Computed values

Mn₂Co₃Ga (P3̄m1), neutral manganese antisite on the cobalt site (Mn_Co) (next to 3 Ga and 5 Mn), 36-atom supercell, elemental reference states by PBEsol (remark: doubtful) -> defect formation enthalpy ΔH_f 0.09 eV
InGaBP₃ (Imm2), neutral gallium antisite on the phosphorus site (Ga_P) (next to 2 B), 30-atom supercell, elemental reference states by PBEsol -> defect formation enthalpy ΔH_f 0.57 eV